When Li8MgGe [R3m] is calculated with PBE, the formation energy is -0.14 eV/atom.

We ran PBE on Y3Mg13 [Im-3m] and found that its formation energy is -0.04 eV/atom.

When Sr2FeN2 [I4/mmm] is calculated with r2SCAN, the formation energy is -0.64 eV/atom.

When Cs2NaInP2 [Ibam] is calculated with HSEsol, the formation energy is -0.52 eV/atom.